DFT results

Compound & System & Functional & Remark & Log10 of the prefactor of the reaction from the adsorbed state in s⁻¹ (250 °C) & Log10 of the rate constant of the reaction from the adsorbed state in s⁻¹ (250 °C) \\
\hline
amorphous SiO2 with 4.1 OH per nm² & reaction O-H* + HfCpCl3 → O-HfCl3* + CpH (HfCpCl3 = trichloro(cyclopentadienyl)hafnium) at a full inhibitor layer of bis(dimethylamino)dimethylsilane (bound by SiMe2(NMe2)2 + H* → SiC4H12N* + C2H7N; 2.1 per nm²), 1.45 nm² cell, gas at 10 Pa & transition-state theory on r2SCAN+rVV10 & not checked against measurements; an unconfirmed saddle; one patch of a glass that a learned potential made; the slab has a lower form; with estimated vibrations & 11.4 & -7.4 \\
bare tungsten(110) & reaction [C5H14NSi]* + Ta(NtBu)(NMe2)3 → NMe2* + [C5H14NSi]Ta(NtBu)(NMe2)2* (Ta(NtBu)(NMe2)3 = (tert-butylimido)tris(dimethylamido)tantalum) at a full inhibitor layer of (dimethylamino)trimethylsilane (bound by SiMe3(NMe2) → SiC5H14N* + ½ H2; 2.0 per nm²), A = 1.48 nm², P = 10 Pa & transition-state theory on r2SCAN+rVV10 & not checked against measurements; from a constrained structure, not a true saddle; with estimated vibrations & 9.1 & -15.7 \\